Relaxed structures from a DFT study of La on Si's site near the interface of SiO2 on Si0.75Ge0.25(001) strained to Si

They can include metastable forms and reference structures, such as a clean host or a free molecule. Learned potentials proposed many of the starting structures, and made any amorphous part.

A periodic cell (Ge40H12LaO138Si225, charge -1), relaxed in HSE06:
416
Lattice="10.8886 10.8886 0 -10.8886 10.8886 0 0.5327 0.1803 30.2467" pbc="T T T"
O 0.239 0.265 0.006
O -8.062 8.195 0.189
O 2.834 8.201 0.17
O -2.542 2.709 0.288
O -2.554 13.602 0.277
Si 1.676 7.108 0.612
Si 3.957 9.322 0.636
Si -6.485 15.021 0.644
Si 4.42 15.007 0.644
Si 1.668 17.986 0.613
Si -6.945 9.321 0.651
Si 1.287 12.171 0.708
Si 1.264 1.299 0.754
Si -3.425 7.382 0.786
Si -1.732 9.114 0.757
Si 7.266 12.448 0.773
Si -3.63 12.458 0.78
Si -3.426 18.259 0.785
Si -1.738 19.986 0.763
Si -1.44 3.789 0.872
Si -1.441 14.673 0.859
Si 2.834 5.436 1.869
Si 2.833 16.307 1.857
Si -2.568 5.528 1.996
Si -5.298 8.207 1.96
Si 0.104 8.208 1.974
Si 5.596 8.208 1.955
Si -8.073 10.921 1.981
Si 2.829 10.925 1.968
Si -2.567 16.408 1.992
Si 0.099 19.084 1.979
Si 8.311 10.847 2.104
Si -2.585 10.854 2.107
Si 5.689 13.647 2.056
Si -5.212 13.655 2.052
Si 0.078 2.655 2.216
Si 0.065 13.501 2.181
Si 1.528 4.1 3.346
Si -6.676 6.778 3.267
Si 4.222 6.789 3.268
Si 1.483 9.554 3.342
Si -6.679 12.293 3.321
Si 4.216 12.29 3.32
Si 1.519 14.957 3.318
Si -3.889 4.143 3.403
Si -1.179 6.813 3.382
Si -9.415 9.543 3.351
Si -4.024 9.554 3.414
Si 6.87 9.553 3.411
Si -3.893 15.032 3.399
Si -1.183 17.69 3.384
Si -1.261 12.175 3.519
Si 9.634 12.175 3.515
Si -8.012 8.168 4.662
Si -2.582 8.19 4.715
Si 2.884 8.178 4.656
Si -8.001 13.65 4.72
Si 2.883 13.644 4.713
Ge -5.342 16.341 4.744
Ge 5.54 16.335 4.746
Si -2.583 19.073 4.714
Si -2.568 2.752 4.778
Ge 0.154 5.429 4.772
Ge 0.138 10.825 4.834
Ge -5.376 10.918 4.782
Ge 5.517 10.913 4.78
Si -2.572 13.645 4.777
Ge 0.153 16.295 4.757
Ge 0.133 21.71 4.839
Ge -3.936 6.836 6.144
Ge 1.556 6.843 6.132
Si -6.724 9.502 6.131
Si 4.169 9.502 6.133
Ge -9.36 12.28 6.15
Si -6.679 14.97 6.15
Ge -3.933 17.725 6.15
Ge 1.541 17.714 6.131
Si -1.213 4.058 6.168
Si -1.263 9.484 6.182
Ge -3.953 12.3 6.171
Ge 1.528 12.281 6.155
Ge 6.937 12.292 6.171
Si -1.217 14.946 6.172
Si 4.198 14.964 6.151
Si -1.269 20.364 6.185
Si -2.572 5.42 7.511
Si 2.889 5.445 7.532
Si -5.34 8.196 7.52
Si 0.134 8.164 7.519
Si 5.55 8.194 7.525
Si -8.032 10.867 7.528
Si -2.584 10.889 7.534
Si 2.86 10.866 7.528
Si 8.3 10.876 7.539
Si 5.551 13.64 7.54
Si -5.328 13.654 7.546
Si -2.571 16.313 7.521
Si 2.877 16.326 7.538
Si 0.118 19.038 7.527
Si 0.132 2.724 7.551
Si 0.13 13.615 7.556
Si -1.212 6.789 8.846
Si 1.532 4.066 8.87
Si 4.216 6.827 8.903
Si -3.958 9.536 8.872
Si 1.492 9.514 8.882
Si 6.926 9.525 8.889
Si -6.693 12.273 8.853
Si -1.249 12.262 8.911
Si 4.195 12.261 8.863
Si 9.642 12.252 8.9
Si -3.925 14.97 8.898
Si 1.519 14.954 8.889
Si 6.958 14.958 8.879
Si -1.231 17.678 8.879
Si 4.208 17.717 8.894
Si 1.485 20.395 8.874
Ge 0.137 5.405 10.242
Si -2.56 8.163 10.172
Ge -5.346 10.918 10.248
Si -2.593 19.04 10.221
Si 2.855 8.187 10.265
Ge 0.118 10.866 10.283
Ge 5.539 10.903 10.266
Si -7.998 13.626 10.251
Si -2.582 13.635 10.298
Si 2.886 13.614 10.256
Si 8.298 13.617 10.275
Ge -5.3 16.329 10.291
Ge 0.125 16.295 10.272
Ge 5.583 16.319 10.262
Si 2.85 19.079 10.263
Ge 0.108 21.738 10.279
Si -1.219 4.055 11.648
Ge -3.867 6.822 11.623
Si -1.275 9.463 11.619
Si 9.6 9.463 11.638
Si -6.714 9.567 11.639
Ge -9.352 12.257 11.645
Ge 1.523 6.781 11.669
Si 4.171 9.548 11.662
Ge -3.99 12.302 11.705
Ge 1.527 12.269 11.677
Ge 6.91 12.285 11.709
Si -6.663 14.948 11.676
Si 4.229 14.939 11.661
Si -1.232 14.961 11.705
Ge -3.903 17.714 11.712
Ge 1.519 17.682 11.681
Si -5.277 8.233 12.896
Si 0.131 2.703 13.004
Si -2.524 5.425 13.031
Si 0.053 8.095 12.997
Si 5.548 8.227 13.003
Si -2.635 10.814 12.965
Si 8.238 10.797 13.004
Si 2.929 16.296 13.042
Si 0.04 18.99 13.015
Si 2.915 5.409 13.061
Si -8.029 10.899 13.086
Si 2.853 10.882 13.094
Si 0.155 13.631 13.056
Si 5.542 13.664 13.141
Si -2.543 16.318 13.12
Si -5.356 13.669 13.159
Si -1.277 12.185 14.239
Si 9.638 12.158 14.248
Si 4.363 17.747 14.243
Si 1.42 9.432 14.297
Si 1.424 20.345 14.277
Si 1.521 4.032 14.362
Si 4.264 6.859 14.369
Si -3.998 9.509 14.369
Si 6.88 9.5 14.442
Si 1.549 14.979 14.426
Si 7.024 15.021 14.431
Si -1.24 6.774 14.47
Si -6.721 12.284 14.524
Si 4.172 12.275 14.501
Si -3.924 15.019 14.508
Si -1.239 17.691 14.532
Si 2.908 19.03 15.497
Si 10.886 10.717 15.615
Si 0.012 10.759 15.572
Si 2.803 8.15 15.676
Si -2.532 13.519 15.691
Si 8.383 13.544 15.658
Ge 0.185 5.367 15.802
Ge -5.038 5.749 15.766
Si -2.622 8.203 15.759
Si 8.246 8.195 15.849
Ge -5.324 10.864 15.842
Si 2.959 2.934 15.884
Ge 5.753 5.727 15.876
Ge 5.553 10.916 15.879
Si 3.04 13.823 15.877
Ge 0.228 16.347 15.895
O 1.083 11.726 16.338
O -9.854 11.69 16.427
Si 4.312 15.42 16.949
Si -0.809 3.562 16.992
Si 4.125 4.562 17.023
Si -6.933 9.536 17.023
Si -1.494 9.757 17.039
Si -0.817 14.48 16.952
Si 2.033 17.524 17.005
Si 1.785 6.577 17.08
Si 3.96 9.591 17.082
Si 9.368 9.773 17.124
Si -3.648 12.009 17.107
Si 7.248 12.107 17.102
O 2.299 2.612 17.404
Si 0.838 12.907 17.421
O 2.349 13.509 17.384
Si 0.818 1.953 17.539
Ge -3.925 7.186 17.489
O 8.325 10.982 17.536
O 3.13 16.406 17.463
O 2.98 5.593 17.603
Ge 6.943 7.121 17.559
O -2.548 10.891 17.602
H -7.885 10.469 17.673
H 3.02 10.506 17.781
H -1.279 3.997 18.316
O -6.089 14.698 18.29
H -1.326 14.699 18.313
O 5.085 14.865 18.264
O 1.749 18.409 18.281
O 1.102 7.252 18.394
O -0.908 8.98 18.356
O -4.275 12.76 18.411
O 6.824 12.928 18.45
O -0.986 20.017 18.466
Si -5.55 8.563 18.591
Si 5.346 8.576 18.623
O 0.381 12.208 18.807
O 0.468 1.245 18.955
O -3.307 4.501 19.147
Si -0.242 7.727 19.138
Si -4.816 14.13 19.079
Si 6.35 14.33 19.091
O -3.622 15.19 19.131
O -1.264 6.462 19.207
O -1.421 16.686 19.21
Si -2.837 6.046 19.391
O -5.049 9.905 19.417
O 5.869 9.925 19.431
Si -2.979 16.655 19.379
La 0.009 18.377 19.612
O -6 7.512 19.775
O 4.75 7.594 19.806
Si 0.07 12.277 20.382
Si 0.029 1.411 20.503
O 0.185 8.269 20.601
O -5.301 13.874 20.579
O 5.832 14.113 20.593
O 9.312 12.134 20.722
O -1.524 12.232 20.733
O 0.472 2.905 20.907
Si -5.256 10.433 20.937
Si 5.64 10.496 20.932
O 0.704 13.655 20.916
O -3.28 17.12 20.937
O -3.07 6.31 20.993
O 0.705 10.919 21.018
O 4.685 11.799 21.031
O -6.381 11.578 21.131
O 3.269 14.02 21.318
O 3.059 2.874 21.393
Si -6.186 7.658 21.378
Si 4.567 7.78 21.405
O -3.858 11.057 21.427
O 7.081 10.871 21.52
O -10.136 11.2 21.455
Si -6.36 13.146 21.536
Si 4.725 13.355 21.483
O 0.643 19.389 21.468
O 1.641 5.125 21.585
Si 0.025 9.553 21.569
O -1.567 9.818 21.744
O 1.558 16.06 21.705
O 3.169 18.211 21.708
Si 1.635 3.51 21.835
O 3.043 7.412 21.781
O -5.748 9.158 21.811
O 4.921 9.315 21.784
Si -2.31 11.256 21.771
Si 1.782 14.421 21.835
Si 8.585 11.263 21.886
O -5.284 6.628 22.227
O 9.463 9.942 22.159
Si 0.213 20.72 22.172
O 5.501 6.796 22.27
Si -3.775 6.108 22.439
Si -3.94 16.988 22.403
Si 2.339 6.196 22.565
Si 2.352 17.168 22.615
O -4.053 15.431 22.856
O -3.798 4.569 22.96
O 0.695 9.247 22.995
O -5.785 13.38 23.034
O 5.245 13.515 23.01
O 8.547 12.123 23.25
O 1.233 3.125 23.346
O -2.2 11.873 23.252
O 1.478 13.896 23.327
O 3.448 5.333 23.369
O 3.421 16.253 23.411
O -3.075 6.999 23.6
O -3.154 17.788 23.575
O 1.324 6.793 23.662
O 1.493 17.929 23.731
O 0.72 20.57 23.722
Si -4.785 14.367 23.834
Si 6.211 14.462 23.898
H 1.76 3.436 24.086
H 1.937 14.283 24.077
Si 0.67 8.169 24.187
Si 0.649 19.114 24.434
O -0.86 18.583 24.462
O -0.827 7.836 24.621
Si -2.824 12.122 24.709
O -3.741 13.452 24.658
Si 8.023 12.186 24.762
Si 3.878 5.15 24.901
O 7.102 13.513 24.855
O -5.632 15.216 24.921
O 5.324 15.368 24.902
Si 3.892 16.089 24.929
Si -2.306 18.101 24.912
Si -2.269 7.261 24.975
O 7.183 10.836 25.143
O -3.697 10.82 25.161
O 1.453 8.768 25.447
O 2.676 4.267 25.548
O 4.05 6.585 25.6
O 2.742 15.135 25.573
O -1.58 12.385 25.708
O 9.298 12.366 25.742
O 4 17.518 25.654
O -2.138 5.851 25.777
O 7.95 8.392 25.842
O -2.183 16.724 25.773
O -2.95 8.386 25.927
O 1.177 19.312 25.943
O 5.442 8.847 25.965
O -5.453 8.856 25.984
H -8.19 10.473 26.006
Si 6.888 9.581 26.133
Si -4.009 9.585 26.168
H 2.898 10.692 26.204
O 0.759 2.681 26.411
O 0.761 13.594 26.405
Si -6.331 7.703 26.724
Si 4.549 7.684 26.674
Si 2.182 9.505 26.68
Si 2.115 20.291 26.822
Si -0.741 2.244 26.872
Si 2.021 3.581 26.853
Si -0.743 13.144 26.854
Si 2.035 14.472 26.864
O -1.511 3.632 27.227
Si -1.898 5.208 27.24
O -1.532 14.518 27.219
Si -1.918 16.097 27.236
O 3.252 8.43 27.296
O -7.577 8.463 27.418
O -7.75 13.541 27.545
O 6.934 10.206 27.637
O 3.133 13.529 27.575
O -3.97 10.222 27.663
O -5.575 15.064 27.676
O 5.313 15.057 27.67
O -5.448 6.853 27.793
O 5.409 6.859 27.784
O 1.083 9.97 27.777
O 1.619 4.769 27.857
O 1.626 15.668 27.854
O -0.7 16.928 27.935
O -0.691 6.046 27.951
O -5.525 12.366 28.02
O 5.376 12.353 27.997
O 1.225 20.963 27.992
O -3.263 5.37 28.079
O -0.567 12.071 28.063
O 10.321 12.073 28.093
O -3.275 16.273 28.088
Si -6.322 13.746 28.263
Si 4.58 13.731 28.26
Si 6.046 16.346 28.35
Si -4.857 16.361 28.351
Si -4.734 11.148 28.746
Si 6.173 11.136 28.723
Si 0.586 5.544 28.816
Si 0.122 10.786 28.787
Si 0.579 16.438 28.804
Si 10.994 10.819 28.879
O 9.908 9.74 29.425
O -0.968 9.762 29.424
O 1.406 6.739 29.528
O 5.136 10.205 29.55
O 1.392 17.634 29.524
H -3.169 7.319 29.6
O -5.77 10.215 29.569
H -3.171 18.202 29.599
O -3.659 11.844 29.719
O 7.242 11.841 29.701
O 4.413 14.037 29.841
O -6.52 14.066 29.84
H 2.353 2.329 29.947
O 0.023 4.492 29.89
O 0.017 15.383 29.878
H 2.378 13.298 29.99
O -5.119 16.275 29.955
O 5.789 16.258 29.953
O 0.947 11.278 30.08
